Calculations on a free pair of neutral hydrogen and krypton atoms (lowest-energy electronic solution found, vs. two non-interacting atoms) with scalar-relativistic LDA (remark: not checked against measurements) yield an energy relative to the separated atoms at R = 0.6 Å of 57.34 eV, an energy relative to the separated atoms at R = 0.7 Å of 34.90 eV, an energy relative to the separated atoms at R = 0.8 Å of 21.63 eV, an energy relative to the separated atoms at R = 0.9 Å of 13.78 eV, an energy relative to the separated atoms at R = 1 Å of 9.071 eV and an energy relative to the separated atoms at R = 1.1 Å of 6.163 eV.

Calculations on a free pair of neutral germanium and bromine atoms (lowest-energy electronic solution found, vs. two non-interacting atoms) with scalar-relativistic CCSD(T) (remark: not checked against measurements) yield an energy relative to the separated atoms at R = 0.25 Å of 11332.4 eV, an energy relative to the separated atoms at R = 0.6 Å of 1016.4 eV, an energy relative to the separated atoms at R = 0.7 Å of 568.0 eV, an energy relative to the separated atoms at R = 0.8 Å of 325.7 eV, an energy relative to the separated atoms at R = 0.9 Å of 197.3 eV and an energy relative to the separated atoms at R = 1 Å of 124.9 eV.

With scalar-relativistic LDA, we obtain for a free pair of neutral scandium and gallium atoms (lowest-energy electronic solution found, vs. two non-interacting atoms) (remark: not checked against measurements) an energy relative to the separated atoms at R = 0.2 Å of 11835.9 eV, an energy relative to the separated atoms at R = 0.25 Å of 7197.5 eV, an energy relative to the separated atoms at R = 0.3 Å of 4646.0 eV, an energy relative to the separated atoms at R = 0.35 Å of 3170.2 eV, an energy relative to the separated atoms at R = 0.4 Å of 2264.6 eV and an energy relative to the separated atoms at R = 0.45 Å of 1634.6 eV.

With scalar-relativistic LDA, we obtain for an isolated pair of neutral Mg and Ar atoms (lowest electronic state found, relative to the separate atoms) (remark: not checked against measurements) an energy relative to the separated atoms at R = 2.6 Å of 0.304 eV, an energy relative to the separated atoms at R = 2.8 Å of 0.149 eV, an energy relative to the separated atoms at R = 3 Å of 0.057 eV, an energy relative to the separated atoms at R = 3.25 Å of -0.004 eV, an energy relative to the separated atoms at R = 3.5 Å of -0.030 eV and an energy relative to the separated atoms at R = 3.75 Å of -0.037 eV.